First-principles data

According to r2SCAN meta-GGA, HfNiAl in P-62m (-3.6% uniaxial strain along [1-100]) has a mean transverse strain ε_trans of 1.607 %.